Computed values

Co (Fm-3m), +0.5% uniaxial strain along [111] | MEAM (force field) | energy difference ΔE with respect to the unstrained lattice: 0.238 meV/atom | stress along the uniaxial loading direction (positive for tension): 1.378 GPa
Pb2SrHfO6 (Fm-3m, #225), lattice fixed to that of Pb2SrIrO6 | DFT (PBEsol) | electronic density of states near the Fermi level (within about 0.2 eV): 1.072 states/eV per atom
AlBN2 (R3m, #160), (0001) biaxial strain, ε = +1% | PET-OMat-S (machine-learned potential) (remark: without LO-TO splitting) | highest-frequency Γ mode without LO–TO splitting: 998 cm^-1
ordered Ta0.4Nb0.6N (C2/m, #12), P = 2 GPa | r2SCAN meta-GGA | lattice constant a: 10.33 Å | unit-cell parameter b: 3.077 Å | c-axis length: 7.861 Å | density: 11.03 g cm⁻³ | mean nearest-neighbour distance: 2.154 Å | shortest center-to-vertex distance in the N coordination polyhedron: 2.117 Å
4H-zinc sulfide, initially P63mc | PW91 | calculated Eg: 2.00 eV [measured: band gap = 3.85 eV (4H)]
cubic SrTiO3 (Pm-3m), +3% biaxial strain in the (001) plane | DFT (PBEsol) | lowest optical-branch frequency at the BZ center (negative for an imaginary mode): -231.0 cm^-1 | mean high-frequency relative permittivity: 6.459 [measured: unstrained SrTiO3 (Pm-3m): electronic permittivity = 6.1 (refractive index squared)]
Al2NP (P3m1, #156), +2.4% strain applied along the [1-100] axis | PW91 | energy difference ΔE with respect to the unstrained lattice: 4.091 meV/atom | stress along the uniaxial loading direction (positive for tension): 3.515 GPa
InGa2Al3N6 (Cm, #8) | r2SCAN meta-GGA | shortest center-to-vertex distance in the N coordination polyhedron: 1.849 Å | first-shell N bond distance (max.): 2.156 Å